Calculated properties

At the AM05 level, ordered Sr0.75Ca0.25Se2 in #3 shows a mixing energy relative to SrSe2 and CaSe2 in the C2/c structure of 3.310 meV atom⁻¹.